DFT results

Q: What does vdW-DF3-opt2 give for 3R-niobium disulphide?
A: The mean density of states in a window of roughly ±0.2 eV centred on EF is 0.936 states/eV per atom and the mean Fermi velocity ⟨vF⟩ is 2.283 10⁵ m/s.

Q: What does vdW-DF-C09 give for CoAl2 (Fm-3m)?
A: The mean density of states in a window of roughly ±0.2 eV centred on EF is 0.627 states/eV per atom, the mean Fermi velocity ⟨vF⟩ is 5.656 10⁵ m/s, the VRH shear modulus G is 51.23 GPa, the Young's modulus E in the Hill approximation is 134.8 GPa, the C11 is 201.6 GPa and the C12 is 82.11 GPa.

Q: What does DFT (r2SCAN) give for tantalum diantimonide (TaSb2) (I4/mmm) (at the lattice parameters of HfSb2)?
A: The mean density of states in a window of roughly ±0.2 eV centred on EF is 0.523 states/eV per atom, the unscreened plasma energy averaged over polarisation directions is 6.477 eV, the ab-plane unscreened plasma frequency is 6.431 eV, the ħω_p,c is 6.568 eV, the ρ × λ (directional average) is 10.62 10⁻¹⁶ Ω m² and the ρλ perpendicular to the c-axis is 10.76 10⁻¹⁶ Ω m².

Q: What does DFT-PBEsol give for V2O (P-3m1) (at the lattice parameters of Ti2O)?
A: The mean density of states in a window of roughly ±0.2 eV centred on EF is 1.287 states/eV per atom and the mean Fermi velocity ⟨vF⟩ is 2.913 10⁵ m/s.

Q: What does OFR2 give for tungsten digermanide (WGe2) (I4/mmm) ((001)-plane biaxial strain: +2%)?
A: The mean density of states in a window of roughly ±0.2 eV centred on EF is 0.228 states/eV per atom, the mean Fermi velocity ⟨vF⟩ is 4.164 10⁵ m/s, the strain energy is 13.08 meV atom⁻¹ and the ⟨σ∥⟩ (tension positive) is 7.836 GPa.

Q: What does r2SCAN+rVV10 give for PtPbBiO6 (P312)?
A: The mean density of states in a window of roughly ±0.2 eV centred on EF is 0.307 states/eV per atom.

Q: What does r2SCAN+rVV10 give for MoCuAl (Fmmm) (at the lattice parameters of RuCuAl)?
A: The mean density of states in a window of roughly ±0.2 eV centred on EF is 0.438 states/eV per atom.

Task: estimate the DFT-PBEsol result for Ni2CuAl3 (P-3m1).
Answer: mean density of states in a window of roughly ±0.2 eV centred on EF 0.261 states/eV per atom

Q: What does HSEsol give for CuAg4Sn (C2/m)?
A: The mean density of states in a window of roughly ±0.2 eV centred on EF is 0.201 states/eV per atom.

Task: estimate the hybrid DFT (HSE06) result for BaTlSe6I (P-6m2) (remark: doubtful).
Answer: mean density of states in a window of roughly ±0.2 eV centred on EF 0.247 states/eV per atom

Q: What does rSCAN give for SnGeSi (P-3m1) ((0001)-plane biaxial strain: +4.5%)?
A: The mean density of states in a window of roughly ±0.2 eV centred on EF is 0.056 states/eV per atom.

Task: estimate the DFT-PBEsol result for Hf4C2SbTe (P-6m2) (remark: doubtful: the average over energy may be far from the value at the Fermi level itself, and can even change the other way).
Answer: mean density of states in a window of roughly ±0.2 eV centred on EF 0.338 states/eV per atom